K4Sm3BiS8 (space group R-3m)
functional: r2SCAN+rVV10
volume per atom: 26.7 Å3/atom

SrPrCuSe2S (space group Cmcm)
functional: DFT (r2SCAN)
volume per atom: 24.8 Å3/atom

BiSiF7 (space group P21)
functional: DFT (r2SCAN)
volume per atom: 13.2 Å3/atom

Ni14IrZn (space group Amm2)
functional: DFT (r2SCAN)
volume per atom: 11.0 Å3/atom